crystal	system	functional	remark	result
the reaction Si2H6* → SiH3SiH2* + H* on Si-terminated CoSi2(111) precovered with 0.7 iPr-dad per nm²	1.49 nm² cell, iPr-dad: 1,4-diisopropyl-1,4-diazabutadiene	rev-vdW-DF2	this method missed its lab check on clean surfaces' barriers	activation barrier from the adsorbed reactant 0.49 eV; reverse activation barrier from the separately adsorbed products 1.55 eV; energy of the transition state relative to the gas-phase reactant 0.03 eV
reaction Al(N(CH3)3)* → Al* + N(CH3)3* on Al/Cu-terminated η2-CuAl(001) (axes b < c < a)	-	RPBE//rev-vdW-DF2	-	activation barrier from the adsorbed reactant 0.68 eV
O–O bond breaking (O2* → 2 O*) on Ir(111) at an acac precoverage of 3.1 per nm²	1.61 nm² cell, acac: acetylacetonate	rev-vdW-DF2	this method missed its lab check on clean surfaces' barriers; the layer rearranges into a lower form than its reference; an adsorbed state may be short-lived; the layer has a lower arrangement that the search missed; counts from the reactant's rearranged layer; the search may have missed a lower arrangement of the layer	activation barrier from the adsorbed reactant 0.05 eV
decomposition of surface-bound CH3CH2I to surface-bound CH2CH2I and H on Ru(0001) with 4.9 coadsorbed C2H5 per nm²	1.02 nm² cell	r2SCAN+rVV10//rev-vdW-DF2	the same calculation in rev-vdW-DF2 missed its lab check on clean surfaces' barriers; the layer has a lower arrangement that the search missed; the barrier may be too high, as the path starts above the reactants' lowest state; the search may have missed a lower arrangement of the layer	activation barrier from the adsorbed reactant 1.13 eV
reaction Ru(tmm)(CO)3* → Ru(CH2C(CH)CH2)(CO)3* + H* on Al-terminated RuAl(100) precovered with 22.3 Ru per nm²	1.61 nm² cell, tmm: trimethylenemethane	optB88-vdW//rev-vdW-DF2	the same calculation in rev-vdW-DF2 missed its lab check on clean surfaces' barriers; an adsorbed state may be short-lived; it may split as it lands; the program warned about an electronic state; the search may have missed a lower arrangement of the layer	activation barrier from the adsorbed reactant 0.56 eV
SiHCl3(ads) → SiHCl2(ads) + Cl(ads) on Si-terminated TaSi2(10-12), N(CH3)2-precovered at 3.9 nm⁻²	1.53 nm² cell	optB88-vdW//rev-vdW-DF2	the same calculation in rev-vdW-DF2 missed its lab check on clean surfaces' barriers; the barrier may be too low, as DFT didn't follow the whole path	activation barrier from the adsorbed reactant 1.12 eV; energy of the transition state relative to the gas-phase reactant 0.64 eV
reaction Rh(C2H4)2(acac)* → Rh(C2H4)2* + acac* on Rh(111) precovered with 1.3 acac per nm²	1.57 nm² cell, acac: acetylacetonate	r2SCAN+rVV10//rev-vdW-DF2	the same calculation in rev-vdW-DF2 missed its lab check on clean surfaces' barriers; the slab's lower magnetic state isn't used	activation barrier from the adsorbed reactant 0.69 eV; energy of the transition state less that on the clean surface, both relative to the gas 0.30 eV
reaction Ti(N(CH3)2)4* → Ti(CH3NCH2)(N(CH3)2)3* + H* on Si-terminated C54-TiSi2(111) precovered with 8.8 Si per nm²	1.82 nm² cell	r2SCAN+rVV10//rev-vdW-DF2	the same calculation in rev-vdW-DF2 missed its lab check on clean surfaces' barriers; the search may have missed a lower arrangement of the layer	activation barrier from the adsorbed reactant 1.18 eV; energy of the transition state relative to the gas-phase reactant -0.71 eV
SiH2CH3–H bond-breaking step SiH3CH3* → SiH2CH3* + H* on Si-terminated t-MoSi2(112) with 4.0 N(CH3)2 nm⁻² preadsorbed	1.24 nm² cell	RPBE//rev-vdW-DF2	the barrier may be too high, as the path starts above the reactants' lowest state; the saddle has no imaginary mode on a rigid slab; the barrier may be too low, as DFT didn't follow the whole path; the reactant is unbound in this method, so this means little	activation barrier from the adsorbed reactant 1.84 eV
surface reaction SiH3CH3* → SiH2CH3* + H* over PtSi(011), Si-terminated, axes b < a < c, with a preadsorbed F density of 5.1 per nm²	1.58 nm² cell	optB88-vdW//rev-vdW-DF2	the same calculation in rev-vdW-DF2 missed its lab check on clean surfaces' barriers; it may split as it lands	activation barrier from the adsorbed reactant 0.43 eV
reaction Ni(dmap)* → Ni* + dmap* on Al-terminated NiAl(100)	dmap: 1-dimethylamino-2-propoxide	rev-vdW-DF2	this method missed its lab check	activation barrier from the adsorbed reactant 0.67 eV
decomposition of surface-bound CH3CH(CH3)OH to surface-bound CH3CH(CH2)OH and H on Mo(110) with 10.7 coadsorbed CO per nm²	1.12 nm² cell	optB88-vdW//rev-vdW-DF2	the same calculation in rev-vdW-DF2 missed its lab check on clean surfaces' barriers	activation barrier from the adsorbed reactant 1.21 eV; energy of the transition state relative to the gas-phase reactant 0.85 eV